Computed values

We ran HSE on B2 ZnMn (Pm-3m) and found that its heat of formation is -0.07 eV per atom.
When TlInCd₂F₄Cl₂ (I4mm) is calculated with DFT-LDA, the heat of formation is -1.74 eV per atom.
When CaRh4P3 (P4/mmm) is calculated with PET-MAD-S 1.6 (machine-learned potential), the heat of formation is -0.99 eV per atom.
When Zr₂MoAu (Fm-3m) is calculated with r²SCAN-L, the heat of formation is -0.23 eV per atom.
We ran DFT-LDA on ordered CaMg₁.₅Cd₀.₅Sb₂ (Cm) and found that its heat of formation is -0.70 eV per atom.
We ran MACE-MPA-0 (machine-learned potential) on TiAu₃ (I4/mmm) and found that its heat of formation is -0.27 eV per atom.
When ordered AgBr₁.₅Cl₀.₅ (Pm) is calculated with BEEF-vdW (remark: doubtful: it relaxed to a cell whose proportions differ from the given one's by over 8%), the heat of formation is -0.43 eV per atom.
We ran DFT-LDA on Rh₅Ir (P4/mmm) (remark: doubtful: it includes the strain energy of another functional's geometry) and found that its heat of formation is 0.01 eV per atom.
When B₄PAsSb₂ (R3m) is calculated with optB88-vdW (remark: doubtful: it includes the strain energy of another functional's geometry), the heat of formation is 0.20 eV per atom.
When WSe₂ (P4₂/mnm) is calculated with OFR2, the heat of formation is -0.13 eV per atom. Experimentally, WSe2 (P63/mmc) has a formation enthalpy of -190.2 kJ/mol, or -0.6571 eV/atom (298.15 K, third-law evaluation of vapour pressures at 1173-1423 K, uncertainty 10 kJ/mol, Knudsen effusion).
When Pb4CdTe5 (I4/m) is calculated with DFT-LDA (remark: doubtful: it includes the strain energy of another functional's geometry), the heat of formation is -0.29 eV per atom.
We ran GGA-PBEsol on CaB₂C₂ (Pnnm) and found that its heat of formation is -0.23 eV per atom.
When Sr₂YNbO₆ (C2/m) is calculated with r²SCAN, the heat of formation is -3.44 eV per atom.
When Mg₂Zr₂Al (I4/mmm) is calculated with OFR2, the heat of formation is -0.21 eV per atom.
When GeSeTe (C2/m) is calculated with rev-vdW-DF2, the heat of formation is -0.12 eV per atom.
We ran r²SCAN on LiLa₂AuO₂Te₂ (P-4m2) and found that its heat of formation is -2.28 eV per atom.
When Nb2PtAl3 (P63/mmc) is calculated with PET-OMat-S (machine-learned potential), the heat of formation is -0.67 eV per atom.
When Cs₂SnZn₂Te₄ (C2/m) is calculated with PET-MAD-S 1.6 (machine-learned potential), the heat of formation is -0.80 eV per atom.
We ran GGA-PBEsol on SrZnS₂O₈ (P-3m1) and found that its heat of formation is -1.88 eV per atom.
When LaPt₃Cu₂ (P6/mmm) is calculated with optB88-vdW (remark: doubtful: it includes the strain energy of another functional's geometry), the heat of formation is -0.69 eV per atom.
We ran GGA-PBEsol on Mo2Si (P-3m1) and found that its heat of formation is -0.09 eV per atom.
When Ba₂GeSe₄ (P2₁/m) is calculated with rSCAN (remark: doubtful: it includes the strain energy of another functional's geometry), the heat of formation is -1.58 eV per atom.
We ran OFR2 on MgPdZn (Amm2) (remark: doubtful: it includes the strain energy of another functional's geometry) and found that its heat of formation is -0.47 eV per atom.
We ran SevenNet-0 (machine-learned potential) on Sr₃Ca₃SiS₈ (R-3m) and found that its heat of formation is -1.77 eV per atom.
We ran optPBE-vdW on Na₂Mg₂SbBi (P4mm) and found that its heat of formation is -0.50 eV per atom.
When Si4GeSn3 (Cmm2) is calculated with PET-MAD-S 1.6 (machine-learned potential), the heat of formation is 0.14 eV per atom.
We ran HSE on CoCr₂SnO₆ (R3) and found that its heat of formation is -1.96 eV per atom.
We ran BEEF-vdW on TiRu₅ (Cmmm) and found that its heat of formation is -0.11 eV per atom.
We ran MS2 on Pb₆SSe₃Te₂ (Pmm2) (remark: doubtful: it includes the strain energy of another functional's geometry) and found that its heat of formation is -0.45 eV per atom.
When MgZr₃N (Pm-3m) is calculated with GGA-PBEsol, the heat of formation is -0.83 eV per atom.
When CaTiNi₂ (P4/mmm) is calculated with RPA@r²SCAN, the heat of formation is -0.16 eV per atom.
When Sc₂ZrAl₆ (P6/mmm) is calculated with PBEsol+SOC (remark: doubtful: it includes the strain energy of another functional's geometry), the heat of formation is -0.48 eV per atom.